Simulation summary

RbLi2BrCl2 in Immm, orthorhombic, -1.6% uniaxial strain parallel to [010]; N12-SX (remark: doubtful); orientationally averaged effective hole mass (harmonic average) 1.522 mₑ
Na4CdAs2 in R-3m, rhombohedral, under biaxial strain of +2.4% in the (0001) plane, other dimensions fixed; r2SCAN meta-GGA; orientationally averaged effective hole mass (harmonic average) 0.707 mₑ; strain-induced change in total energy 5.276 meV/atom; average in-plane stress (tensile positive) 1.183 GPa
LaBi2O4Cl in P4/mmm, tetragonal; r2SCAN meta-GGA; orientationally averaged effective hole mass (harmonic average) 1.042 mₑ; median optical transition energy E_med 6.697 eV
Zr3TiO8 in P-43m, cubic; r2SCAN meta-GGA (remark: doubtful); orientationally averaged effective hole mass (harmonic average) 2.390 mₑ
bismuth(III) sulfide in P21/m, monoclinic, in the unit cell of Bi2Se3; r2SCAN meta-GGA; orientationally averaged effective hole mass (harmonic average) 1.486 mₑ; median optical transition energy E_med 3.691 eV
C13H10N4Te5 in C2, monoclinic, under biaxial strain of +1.5% in the (010) plane, other dimensions fixed; r2SCAN+D3(BJ); orientationally averaged effective hole mass (harmonic average) 1.213 mₑ
BaSF in C2/m, monoclinic; TASK (remark: doubtful); orientationally averaged effective hole mass (harmonic average) 2.975 mₑ
YScAl2N4 in I-4m2; LMBJ; orientationally averaged effective hole mass (harmonic average) 0.507 mₑ
C18H14N2S4 in P21/c, monoclinic; r2SCAN+D4; orientationally averaged effective hole mass (harmonic average) 4.683 mₑ
YGaI2Cl2 in P-1, triclinic; r2SCAN meta-GGA; orientationally averaged effective hole mass (harmonic average) 0.785 mₑ
C4H6N2Te4 in P-1, triclinic, at a pressure of 1 GPa; rVV10; orientationally averaged effective hole mass (harmonic average) 0.525 mₑ
Pb3MgTeSSe2 in C2/m; DFT (PBEsol); orientationally averaged effective hole mass (harmonic average) 0.456 mₑ
PbMg5Se4Te2 in P3m1, trigonal; DFT-LDA; orientationally averaged effective hole mass (harmonic average) 0.507 mₑ
C14H9I in Pnma, orthorhombic, at a pressure of 6 GPa; r2SCAN+D3(BJ) (remark: doubtful); orientationally averaged effective hole mass (harmonic average) 1.539 mₑ
InAlPAs in P3m1, trigonal, -3% uniaxial strain parallel to [1-100]; MGGAC; orientationally averaged effective hole mass (harmonic average) 0.323 mₑ
Ba2LuO3F in P4/nmm, tetragonal; DFT (PBEsol); orientationally averaged effective hole mass (harmonic average) 1.373 mₑ